Simulation summary

| Compound | Case | Functional | Remark | Core-level W 4f7/2 binding energy (from the Fermi level, calibrated to one measured line) [eV] | Core-level W 4f7/2 binding-energy shift (relative to the substrate's own line) [eV] |
|---|---|---|---|---|---|
| bare (110)-oriented tungsten surface | surface W atom (bonded to 10 W, and to O and C of the adsorbate; 0.1 Å above the adsorbate-free surface's top heavy atom) beside intact adsorbed CO, adsorbate coverage of 0.88 per nm² | PBEsol ΔSCF on r2SCAN+rVV10 geometries | its lab check passed, but had no case like this | 31.41 | 0.02 |